At the PBE+D3 level, Ga₃BAs₄ [No. 215] shows a harmonic mean of the directional hole effective masses of 0.099 m_e. At the GGA-PBEsol level, HfN [Fm-3m] (on the lattice of TiN) shows a D(E) averaged from about 0.2 eV below to about 0.2 eV above E_F of 0.243 states/eV per atom and a mean Fermi speed of 12.85 10⁵ m/s.